Computed values

r²SCAN run on Ba3In4Sn2 (space group C2/m) finished: elastic constant (C46) = -3.3 GPa
r²SCAN run on TiNbV4 (space group F-43m) finished: elastic constant (C11) = 199 GPa, elastic constant (C12) = 152 GPa, elastic constant (C44) = 17.6 GPa
r²SCAN run on orthorhombic AgAlO2 finished: elastic constant (C11) = 138 GPa, elastic constant (C12) = 93.9 GPa, elastic constant (C13) = 95.5 GPa, elastic constant (C22) = 187 GPa, elastic constant (C23) = 115 GPa, elastic constant (C33) = 190 GPa
r2SCAN+rVV10 run on C6H6N2O8U (space group Pc) finished: elastic constant (C44) = 15.0 GPa, elastic constant (C55) = 22.5 GPa, elastic constant (C66) = 14.8 GPa, elastic constant (C15) = -10.0 GPa, elastic constant (C25) = -0.9 GPa, elastic constant (C35) = -22.8 GPa
r2SCAN+rVV10 run on C18H32CuN2O8P2 (space group P-1) finished: elastic constant (C45) = -0.8 GPa, elastic constant (C46) = 0.8 GPa, elastic constant (C56) = 0.8 GPa
r²SCAN run on MgPdAu (space group Cm, no. 8) finished: elastic constant (C46) = 0.8 GPa
r²SCAN run on ordered Hf0.75Zr0.25O2 (space group P1, no. 1) finished: elastic constant (C45) = -0.6 GPa, elastic constant (C46) = -1.0 GPa, elastic constant (C56) = -1.4 GPa
r²SCAN run on KZrSnF7 (space group Pmna, no. 53) (remark: elastically unstable) finished: elastic constant (C11) = 116 GPa, elastic constant (C12) = 17.5 GPa, elastic constant (C13) = 1.1 GPa, elastic constant (C22) = 69.3 GPa, elastic constant (C23) = 38.1 GPa, elastic constant (C33) = 89.2 GPa